| Crystal | Space group | Theory | Result |
|---|---|---|---|
| Na$_{4}$CrIr$_{3}$S$_{8}$ | R-3m, #166 | DFT (r2SCAN) | average spin moment per Cr atom including induced moments 3 μB |
| CsCuCoBr5 | P-1 | r2SCAN+U+rVV10 | average spin moment per Co atom including induced moments 3 μB |